Computed values

The reaction O-H* + Hf(NMe2)4 → O-Hf(NMe2)3* + HNMe2 (Hf(NMe2)4 = tetrakis(dimethylamido)hafnium) at a full inhibitor layer of imidazole (bound by imidazole + OH* → C3H3N2* + H2O; 3.3 per nm²) on amorphous HfO2 with 6.7 OH/nm² (cell footprint 1.19 nm²) was studied in r2SCAN+rVV10 (remark: one patch of a glass that a learned potential made), where its Bader charge of the reacting O atom at the transition state equals -1.33 e, its Bader charge of the reacting H atom at the transition state equals 0.59 e, its Bader charge of the reacting Hf atom at the transition state equals 2.40 e and its Bader charge of the reacting N atom at the transition state equals -1.22 e.